[r2SCAN+rVV10] GaEt3 adsorbed on bare Ru(0001), coverage 0.99 per nm², reacted: split into GaC2H5 (on Ru) and 2 × C2H5 (on Ru), 2 Ga-C bonds opened (remark: this method missed its lab check; other products may be lower): energy change on reactive adsorption of the gas-phase molecule (negative if exothermic) = -3.59 eV
[r2SCAN] Zn0.67Mg0.33O (wurtzite, [V_O] = 4.17% of O sites, uncompensated), fully relaxed, single Zn32Mg16O46 SQS, single domain (remark: not checked against measurements): 33 component of the piezoelectric stress tensor e = 1.34 C m⁻², 31 component of the piezoelectric stress tensor e = -0.55 C m⁻², 15 component of the piezoelectric stress tensor e = -0.38 C m⁻², e31,f = -1.27 C m⁻²
[ωB97X-D3(BJ)] prereaction complex for the ligand exchange RhCl(CO)2(g) + AlH(CH3)2(g) → RhH(CO)2(g) + Al(CH3)2Cl(g), in the singlet electronic state: entropy relative to the separated reactants at 298 K and 1 bar = -188.9 J/(mol K), Rh–Al bond length (additional bond between the reactants) = 2.61 Å, Rh–Al Mayer BO (additional inter-reactant bond) = 0.26, Rh–C bond length (additional bond between the reactants) = 2.20 Å, Rh–C Mayer BO (additional inter-reactant bond) = 0.53, net charge of the first reactant fragment from Hirshfeld population analysis = 0.10 e
[RPBE//rev-vdW-DF2] surface reaction SiBr2CH3_ads → CH3_ads + SiBr2_ads on C54 TiSi2(111), Si termination: activation barrier relative to the adsorbed reactant = 0.86 eV
[HSE06] monoclinic hafnium oxide (space group P21/c), (N_i–N_i) defect complex, charge +1, spin 1/2, about C1 symmetry, nucleus: Hf with 7 O at 2.08 to 2.30 Å and 1 N at 2.39 Å, 3.27 Å from the atom with the most spin (remark: this charge is never the stable one): Voronoi spin population of the atom = 0.017 electrons, Np↑ − Np↓ in the atom's PAW sphere = 0.001 electrons, Nd↑ − Nd↓ in the atom's PAW sphere = 0.015 electrons
[rev-vdW-DF2] NH2* → NH* + H* on Ir(111) precovered with 5.8 × 10¹⁴ NH cm⁻², 1.03 nm² surface supercell (remark: not checked against measurements): reaction energy relative to isolated adsorbed species, without coadsorbate interactions = -0.01 eV
[ωB97M-V//ωB97X-D3(BJ)] gaseous BMe2(OMe), name: methoxydimethylborane: ΔE for cation relaxation from the neutral equilibrium structure = -0.73 eV
[r2SCAN-D4//ωB97X-D3(BJ)] the gas-phase dissociative electron attachment e⁻ + SnH2(SiH3) → SnH2 + SiH3⁻ (remark: not checked against measurements): thermochemical reaction threshold ΔE(0 K) = 0.50 eV
[transition-state theory on optB88-vdW//r2SCAN+rVV10] amorphous SiO2 surface with an OH density of 4.1 nm⁻², reaction O-[C4H12NSi]* + Ru(EtCp)(NC4H4) → O-Ru(NC4H4)* + [C4H12NSi]EtCp (Ru(EtCp)(NC4H4) = (ethylcyclopentadienyl)(pyrrolyl)ruthenium) at a full inhibitor layer of bis(dimethylamino)dimethylsilane (bound by SiMe2(NMe2)2 + H* → SiC4H12N* + C2H7N; 2.1 per nm²), 10 Pa gas pressure, 1.45 nm² cell (remark: not checked against measurements; a higher saddle may lie on the way; from a constrained structure, not a true saddle; one patch of a glass that a learned potential made; the slab has a lower form; with estimated vibrations): log10(k/s⁻¹) from the adsorbed state at 250 °C = -22.9
[B2GP-PLYP-D3(BJ)//ωB97X-D3(BJ)] gaseous IrClBr3, name: tribromochloroiridium (remark: not checked against measurements): VDE (anion) = 4.44 eV
[HISS] O-vacancy defect in a-In-Ga-Zn-O of metal composition In:Ga:Zn = 1:3:6 (atomic), 154-atom supercell, sample 8, EF at the CBM, referenced to ½O2 (remark: a learned potential made the glass; not checked against measurements): defect formation energy at the lowest-energy site, q = +2 = 3.72 eV, defect formation energy at the lowest-energy site, q = 0 = 2.98 eV
[PBEsol] H-capped, bilayer-stepped (000-1) surface of the 4H polytype of SiC, band of the bend of SiH bonded to three C (2 modes per cell) at the reacting site before the step SiH2(g) + H* → SiH3* (at a surface Si atom at a step's edge; with very narrow terraces), 2.6 nm² supercell (remark: not checked against measurements; less sure, as it couples to atoms that were held; rough, from few k-points): integrated IR absorption intensity per cell, summed over both in-plane polarisations = 430 km/mol